DFT results

U2Os3Ir (P63/mmc) was studied in r²SCAN, where its maximum on-site magnetic moment equals 1.92 μB, its spontaneous magnetization equals 0.41 T, its magnitude of the spin polarisation P at the Fermi energy equals 31 % and its energy of the lowest non-ferromagnetic order relative to the ferromagnetic state equals 31 meV per magnetic atom.
Within r²SCAN, NbMnB2 (Pnma) is found to have a maximum on-site magnetic moment of 1.64 μB, a spontaneous magnetization of 0.00 T, a magnitude of the spin polarisation P at the Fermi energy of 0.00 % and an energy of the lowest non-ferromagnetic order relative to the ferromagnetic state of -39 meV per magnetic atom.
Within r²SCAN, CoRu3 (R-3m) (remark: the magnetic order is undecided) is found to have a maximum on-site magnetic moment of 2.05 μB, a spontaneous magnetization of 0.42 T, a magnitude of the spin polarisation P at the Fermi energy of 20 % and an energy of the lowest non-ferromagnetic order relative to the ferromagnetic state of 0.0 meV per magnetic atom.
Within r2SCAN+rVV10, Cr2VTe3 (P63/mcm) is found to have a maximum on-site magnetic moment of 3.78 μB, a spontaneous magnetization of 0.67 T, a magnitude of the spin polarisation P at the Fermi energy of 100 % and an energy of the lowest non-ferromagnetic order relative to the ferromagnetic state of -32 meV per magnetic atom.